{"formula": "CuAgCoBr4", "sg": "I-4", "case": "+3% uniaxial strain along [110]", "xc": "LDA", "theoretical energy gap [eV]": 0.4}
{"formula": "tetragonal ordered Mg0.5Cd0.5Se", "sg": "P-4m2, no. 115", "case": "-3.6% biaxial strain parallel to (001)", "xc": "WC", "theoretical smallest direct gap [eV]": 1.355}
{"formula": "tetragonal ScGeO", "sg": "P4/nmm, no. 129", "xc": "HSE", "theoretical energy gap [eV]": 0.0}
{"formula": "rhombohedral GaCuNiSr", "sg": "R3m, no. 160", "xc": "BEEF-vdW", "mean atomic volume [Å^3/atom]": 21}
{"formula": "BaPdCdGa", "sg": "R3m", "case": "-2% uniaxial strain along [0001]", "xc": "GGA-PBEsol", "electronic DOS in a window of about ±0.2 eV centered on the Fermi energy [states/eV per atom]": 0.608, "average Fermi velocity [10⁵ m/s]": 4.680, "total energy per atom referenced to zero strain [meV/atom]": 1.445, "axial stress under uniaxial loading (tensile positive) [GPa]": -0.861}
{"formula": "tetragonal K2SiN2", "sg": "I4/mmm, no. 139", "xc": "rMS-RPBEl", "mean atomic volume [Å^3/atom]": 24}
{"formula": "rhombohedral AlGa2BP4", "sg": "R3m, no. 160", "case": "-2.25% (11-20) biaxial strain, out-of-plane dimension fixed", "xc": "PET-OMat-S (machine-learned potential)", "total energy per atom referenced to zero strain [meV/atom]": 14.08, "average of the two in-plane principal stresses (tension taken as positive) [GPa]": -5.651}
{"formula": "In2Al2AsSb3", "sg": "R3m", "case": "on the lattice of In2Al2PSb3", "xc": "GGA-PBEsol", "theoretical energy gap [eV]": 0.0}